orthorhombic calcium beryllium antimonide Ca₂BeSb₂ (Ibam, orthorhombic), temperature: 300, grain: 50 by Boltzmann equation in PET-MAD, on a structure that the potential relaxed and DFT didn't => average lattice thermal conductivity at 300 K for a grain size of 50 nm (BTE, machine-learning potential) 2.00 W m-1 K-1
trigonal lithium copper germanide Li₅Cu₂Ge₂ (P-3m1, trigonal) by DFT (r2SCAN) => magnetic moment 0.0 μB/atom
tetragonal Co₂Zn intermetallic (I4/mmm, tetragonal) by DFT (r2SCAN) => maximum local moment m_max 1.91 μ_B, saturation magnetisation μ_0M_s 1.18 T, magnitude of the spin polarisation of the Fermi-level density of states 66 %, energy advantage of parallel spin alignment over the best alternative arrangement 5 meV per magnetic atom
orthorhombic MgAl₃GeN₅ (C222₁, orthorhombic), (111)-oriented surface by DFT (r2SCAN) (remark: may be polar) => E_surf 2.5 J/m²